We ran PBEsol on Zr$_{2}$CS MAX phase (under biaxial strain of +1.5% in the (10$\bar{1}$0) plane) and found that its density of electronic states g(E) within roughly 0.2 eV on either side of the Fermi level is 0.205 states/eV per atom, its total energy per atom referenced to zero strain is 7.747 meV atom⁻¹ and its mean biaxial stress (tension positive) is 5.373 GPa.
When CaLaIr (P3m1) is calculated with r2SCAN (remark: doubtful), the ab-plane electron-phonon resistivity at 300 K is 62.25 uOhm cm, the c-axis ρ$_{e}$-ph at 300 K is 52.93 uOhm cm, the electron-phonon mass enhancement parameter λ is 0.256 and the mean free path l$_{e}$ of conduction electrons at 300 K is 8.781 nm.
When LiC$_{2}$HO$_{2}$ (P$\bar{1}$) (under uniaxial strain of +3% in the [100] direction, other dimensions fixed) is calculated with r²SCAN+D3(BJ), the direction-averaged optical dielectric constant is 2.607 and the isotropically averaged refractive index n(λ → ∞) is 1.615.
We ran r2SCAN on IrSnTe$_{4}$ (C2/m) (under uniaxial strain of +4.5% in the [001] direction, other dimensions fixed) (remark: without LO-TO splitting) and found that its maximum zone-center phonon frequency (no LO-TO splitting) is 158 1/cm.
When ordered In$_{0.5}$Al$_{1.5}$Ru (P4/mmm) is calculated with PET-OMAD-S (machine-learned potential) (remark: doubtful: it relaxed to a cell whose proportions differ from the given one's by over 8%), the Hill shear modulus is 35.29 GPa, the isotropic Young's modulus in the Voigt–Reuss–Hill (VRH) scheme is 94.83 GPa, the C11 is 257.8 GPa, the C12 is 98.05 GPa, the C13 is 68.38 GPa and the C33 is 85.22 GPa.
We ran r2SCAN on VNi3 (I4/mmm) (on the lattice of TaNi3) and found that its net spin moment is 0.00 μ_B/atom.
When seifertite (SiO$_{2}$) is calculated with r²SCAN+D3(BJ)-ATM, the static relative permittivity is 10.6. When SiO2 (phase not stated) is measured, the static permittivity is 3.9.
When CdSnPAs (R3m) is calculated with HSE06 (remark: doubtful: it includes the strain energy of another functional's geometry), the heat of formation is -0.14 eV/atom.
When KYIn$_{2}$I$_{2}$Cl$_{4}$ (P1) is calculated with PBEsol, the static relative permittivity is 12.5.
We ran N12 on Sn2Bi2Te2S3 (Cm) (remark: doubtful: the cell and its end members may not have kept one structure) and found that its alloy formation enthalpy from the Cm parent compounds Sn$_{2}$Bi$_{2}$Te$_{5}$ and Sn$_{2}$Bi$_{2}$S$_{5}$ is 33.16 meV atom⁻¹.
We ran r2SCAN on Y$_{2}$Pt$_{3}$PdAl$_{2}$ (P3m1) and found that its intrinsic resistivity at 300 K is 19.1 uOhm cm.
When ordered ScAl$_{0.25}$In$_{0.75}$O$_{3}$ (P$\bar{1}$) is calculated with HSE06, the highest phonon frequency at q = 0 for the cell used in the calculation is 686.1 1/cm.
When SrPtGe3 (I4mm) is calculated with optB88-vdW (remark: without LO-TO splitting), the maximum zone-center phonon frequency (no LO-TO splitting) is 206 1/cm.
We ran N12 on SrCaAuBi (F$\bar{4}$3m) and found that its cell volume per atom is 28.9 A^3/atom.
When AuGeSb (P3m1) (with the lattice vectors of AuGeAs) is calculated with PBEsol, the lowest optical phonon frequency at Γ (imaginary shown as negative) is 135.7 1/cm.
When ZnHfO3 (R3c) is calculated with MACE-MPA-0+D3(BJ) (machine-learned potential) (remark: without LO-TO splitting), the maximum zone-center phonon frequency (no LO-TO splitting) is 747 1/cm.